First-principles data

With DFT (PBEsol), we obtain for a neutral Ga monovacancy in TbYGa4 in P6/mmm (24-atom cell) a spin polarisation near the Fermi level of -61.67 % and a largest spin moment on one atom of 5.909 μB.
Calculations on the (100) surface of ε-Ag3Sn in Pmmn (4.8 Å film) with DFT (PBEsol) yield a work function of 4.43 eV.
Calculations on a substitutional Ta impurity at the Nb site in VNbAs2Cl2 in P2/m (1 in 4) with DFT (PBEsol) yield a density of states within about 0.4 eV of the Fermi level of 0.433 states/eV per atom and a net spin moment of the cell of 0.000 μB.
Calculations on P substituting for Se (site 2 of 3) in Ga4Se3S in P3m1 (1 in 12) with PBE+D3 (remark: doubtful) yield a net spin moment of the cell of 0.000 μB and a largest spin moment on one atom of 0.000 μB.